{"formula": "La2Y2O", "sg": "P4/mmm", "xc": "r2SCAN", "shear modulus [GPa]": 37, "E [GPa]": 91}
{"formula": "Ru3Co", "sg": "Cmmm, No. 65", "xc": "r2SCAN", "shear modulus [GPa]": 177, "E [GPa]": 437}
{"formula": "InMgAgSe3", "sg": "Cm, No. 8", "xc": "r2SCAN+rVV10", "shear modulus [GPa]": 13, "E [GPa]": 37}
{"formula": "Ag2HgGeTe4", "sg": "I-4", "xc": "r2SCAN", "shear modulus [GPa]": 14, "E [GPa]": 38}
{"formula": "Li3MoO4", "sg": "Pmmn", "xc": "r2SCAN", "shear modulus [GPa]": 50, "E [GPa]": 127}
{"formula": "Al2ZnO4 spinel", "xc": "r2SCAN", "shear modulus [GPa]": 110, "E [GPa]": 282, "measured": "shear modulus = 95.1 GPa (gahnite, Voigt-Reuss-Hill average, Brillouin scattering), Young's modulus = 242 GPa (spinel, ceramic, fully dense)"}
{"formula": "BeHg3Te4", "sg": "I-42m, No. 121", "xc": "r2SCAN", "shear modulus [GPa]": 18, "E [GPa]": 48}
{"formula": "Ga2VO4", "sg": "Imma", "xc": "r2SCAN", "shear modulus [GPa]": 80, "E [GPa]": 212}